DFT results

amorphous In-Zn oxide (In:Zn = 5:1), H atom (neighbours In at 1.94 Å (which has 5 O), In at 1.99 Å (5 O); nearest O at 2.60 and 2.74 Å) at interstitial H (charge -1; as H on metal; nearest metals In at 1.9 Å, In at 2.0 Å, In at 2.9 Å, In at 3.1 Å and In at 3.3 Å)
functional: HSE06 on r²SCAN geometries
remark: such values missed their lab check, which had only other elements; a learned potential made the glass; usually not the lowest form at this charge; includes a lasting rearrangement of the glass
²H QCC (C_Q): 0.045 MHz
electric field gradient asymmetry parameter: 0.31

a-InZnO (In:Zn = 2:1), H atom (neighbours In at 1.92 Å (which has 5 O), In at 1.95 Å (4 O); nearest O at 2.67 and 2.70 Å) at an O vacancy holding one H (charge -1; as H on metal; the missing O was bonded to 3 In; nearest metals In at 1.7 Å, In at 1.9 Å, In at 2.2 Å, In at 3.3 Å and In at 3.7 Å)
functional: HSE06 on r²SCAN geometries
remark: such values missed their lab check, which had only other elements; a learned potential made the glass; it may ionize in a larger cell; metals trap two of the electrons, and in HSE06 such forms are almost never as stable as charge +1
²H QCC (C_Q): -0.033 MHz
electric field gradient asymmetry parameter: 0.88